Computed values

Formula, Case, Functional, Remark, Result
amorphous Si3N4 with 4.3 NH2 and 4.3 NH per nm², "reaction Mo(CO)6 → Mo(CO)5* + CO, 1.16 nm² cell", r²SCAN+rVV10, one patch of a glass that a learned potential made; the slab has a lower form, partial charge of the reacting N atom at the transition state from Bader analysis -1.53 e; partial charge of the reacting Mo atom at the transition state from Bader analysis 1.47 e; partial charge of the reacting C atom at the transition state from Bader analysis 1.11 e
otherwise clean GaN(11-20), "reaction CH3* → CH2* + H* (decomposition of an adsorbed fragment; the group's H moves to a surface N atom that is three or more bonds from its site, and its C atom bonds to a surface Ga atom that is two bonds from its site) at two bonded surface atoms (Ga-CH3 and N-H), 1.14 nm² cell", r²SCAN+rVV10, a structure isn't fully relaxed, QTAIM (Bader) charge of the reacting N atom at the transition state -1.54 e; QTAIM (Bader) charge of the reacting Ga atom at the transition state 1.50 e; QTAIM (Bader) charge of the reacting C atom at the transition state -0.75 e; QTAIM (Bader) charge of the reacting H atom at the transition state 0.45 e